At the rVV10 level, a neutral missing selenium atom (site 3 of 3) in trigonal ordered GaTe0.25Se0.75 [P3m1, No. 156] (32-atom cell, μ_i = μ_i(pure element)) shows a formation energy of 2.7 eV.

At the PBEsol level, a germanium atom occupying an aluminum lattice site (next to 6 Al and 4 Pt) in trigonal Pt2CuAl6 [P-3m1, No. 164] (16.7% Ge substitution) shows a near-Fermi-level density of states (DOS, window half-width ≈ 0.4 eV) of 0.322 states/eV per atom.

At the PET-OMAD-S (machine-learned potential) level, orthorhombic TiMoSi4 [F222, No. 22] shows a mean atomic volume of 13 Å^3/atom.

At the PBE level, monoclinic copper indium telluride [C2/m, No. 12] shows a minimum atomic pair distance r_min of 2.779 Å.

In the lab, GaP (F-43m) shows an ionisation energy of 5.86 eV. According to revPBE, 2H-gallium phosphide (10-10) (6.7 Å slab) has an E_vac − E_VBM of 5.3 eV.

At the PBEsol level, a bismuth atom occupying a germanium lattice site (site 1 of 5) in monoclinic ordered Ge2.5Si0.5N4 [Pm, No. 6] (1 out of 10) (remark: doubtful) shows a total spin magnetic moment of the cell of 0.333 μ_B and a maximum atom-resolved spin moment of 0.064 μ_B.

At the PBE level, hexagonal TaMoS4 [P-6m2, No. 187] (ε_biaxial = -1.2%, strain plane (0001)) shows a near-Fermi-level density of states (DOS, window half-width ≈ 0.4 eV) of 0.329 states/eV per atom.

According to SevenNet-0 (machine-learned potential), hexagonal tantalum digermanide (0001) [P6222, No. 180] (9.0 Å slab) has a surface energy per unit area of 1.1 J/m2.

According to WC, the (111) surface of L12 PtNi3 [Pm-3m] (6.3 Å film) (remark: doubtful: it includes the strain energy of another functional's geometry) has a surface energy per unit area of 2.1 J/m2.

According to HSE06@PBE, monoclinic BiSb3SeTe5 (010) [Cm, No. 8] (4.3 Å slab) has a calculated smallest valence-to-conduction band gap at the same k-point of 2.135 eV.

According to PBEsol, tetragonal ordered Zr0.5Ti0.5N [P4/mmm, No. 123] (remark: doubtful: it includes the strain energy of another functional's geometry) has a ΔE_f of -1.9 eV atom⁻¹.

At the PBE level, cubic Cs2PbGeCl6 [Fm-3m, No. 225] shows an electron band mass of 0.24 m₀.

At the PBEsol level, tetragonal Mg3H2Cl4 (100) [I4/mmm, No. 139] (14.6 Å slab) shows a surface energy per unit area of 0.2 J/m2.

At the r²SCAN level, rhombohedral InB3P2Sb2 (11-20) [R3m, No. 160] (5.6 Å slab) shows an average nearest-neighbour interatomic distance of 2.114 Å, a film thickness measured between the outermost atomic centers of 4.572 Å and a minimum atomic pair distance r_min of 1.876 Å.

According to HSEsol, a neutral missing sulfur atom (site 1 of 4) in monoclinic ZrSn3S8 [C2/m, No. 12] (24 atoms per supercell) has a calculated energy gap between occupied and unoccupied states of 0.084 eV, a total spin magnetic moment of the cell of 0.003 μ_B and a maximum atom-resolved spin moment of 0.000 μ_B.

According to PBEsol, the (100) surface of CuS2 [Pnnm] (11.8 Å film) has a work function Φ of 5.2 eV.

According to PW91, rhombohedral ordered AlP0.5As0.5 (11-20) [R3m, No. 160] (17.7 Å slab) has an EA of 4.5 eV.

At the PBE+D3(BJ) level, a two-dimensional crystal of 3R-molybdenum disulfide [R3m, No. 160] (number of layers: 1) shows an electron band mass of 0.47 m₀.

When In2O3 (Ia-3) is measured, the ionisation energy is 8.15 eV. According to PBEsol, the (0001) surface of corundum-type In2O3 [R-3c] (9.7 Å film) has an E_vac − E_VBM of 6.6 eV.

According to HSE06@PBE, monoclinic RbAuCl3 [C2/m, No. 12] has a calculated E_gap of 1.5 eV.

At the MACE-MPA-0 (machine-learned potential) level, neutral tantalum on the titanium site in monoclinic TiTaNbC3 [Cm, No. 8] (+0.75% biaxial (10-10) strain, 24-atom supercell, elemental reference states) shows a formation energy of 0.6 eV.

At the rev-vdW-DF2 level, monoclinic PbZrSeS2 [Pm, No. 6] shows a ΔE_f of -1.1 eV atom⁻¹.

At the PBE level, tetragonal CaLi2 (100) [I4/mmm, No. 139] (9.5 Å slab) (remark: doubtful: it includes the strain energy of another functional's geometry) shows a surface energy per unit area of 0.5 J/m2.

At the PBE level, hexagonal RhCo (11-20) [P-6m2, No. 187] (6.5 Å slab) shows a work function Φ of 4.1 eV.